When the cubic Cu(100)/rhombohedral LaAlO3(01-12) interface is calculated with r²SCAN+rVV10, the shortest interfacial contact distance is 2.10 Å.